* H/Si(100)-(2×1) at 1 ML coverage (one H on each dimerized Si), band of the Si-H stretch of SiH bonded to three Si (4 modes per cell) at the reacting site after the step Si-H* + MoCl5 → Si-MoCl4* + HCl, in-plane cell area of 1.2 nm²: r2SCAN+rVV10 (remark: the product may have lower forms) mean length of the stretching bonds 1.488 Å, Cartesian force constant between the bond's two atoms (along the bond) 16.4 eV/Å²
* amorphous SiO2 with 4.1 OH per nm², band of the O-H stretch of OH bonded to Si (2 modes per cell) at the reacting site before the step O-H* + SiHCl3 → O-SiHCl2* + HCl, 1.5 nm² cell: r2SCAN+rVV10 (remark: one small patch, and a learned potential made the glass) mean length of the stretching bonds 0.959 Å, Cartesian force constant between the bond's two atoms (along the bond) 50.8 eV/Å²